DFT results

At the r²SCAN+rVV10//rev-vdW-DF2 level, the reaction Co(iPr-dad)2(g) + Si2Cl6(g) → CoSi(s) + 4 CH3CHCH2(g) + SiCl2(g) + 4 HCN(g) + 4 HCl(g) (iPr-dad: 1,4-diisopropyl-1,4-diazabutadiene) (remark: this method missed its lab check, putting depositions too far uphill) shows a ΔE_elec of reaction of 12.96 eV, a Gibbs reaction energy at 200 °C, all gases at 1 bar each of 3.23 eV, a Gibbs reaction energy at 300 °C, all gases at 1 bar each of 1.44 eV and a Gibbs reaction energy at 400 °C, all gases at 1 bar each of -0.34 eV.

According to rev-vdW-DF2, the reaction of 4 IrCl(CO)3(g) with 14 SiH3Cl(g) to give Ir4Si5(s), 9 SiCl2(g), 12 CO(g) and 21 H2(g) (remark: this method missed its lab check, putting depositions too far uphill) has a ΔE_elec of reaction of 9.72 eV, a Gibbs reaction energy at 200 °C, all gases at 1 bar each of -6.21 eV, a Gibbs reaction energy at 300 °C, all gases at 1 bar each of -9.16 eV and a Gibbs reaction energy at 400 °C, all gases at 1 bar each of -12.13 eV.